- Zn9Co2K [P6/mmm], at a pressure of 6 GPa: DFT (r2SCAN) V/N 14.3 Å³ per atom